Calculated properties

Formula & Symmetry & Method & Cell volume per atom [A^3/atom] \\
\hline
CsTi2CP & P4mm & PET-OMat-S (machine-learned potential) & 25.0 \\
Pb8Se3STe4 & I4/mmm & PET-MAD-S 1.6 (machine-learned potential) & 32.2 \\